{"formula": "BaB2H6", "sg": "R3m", "xc": "r2SCAN + spin-orbit coupling", "VB spin splitting [meV]": 0.00, "conduction-electron spin splitting [meV]": 65}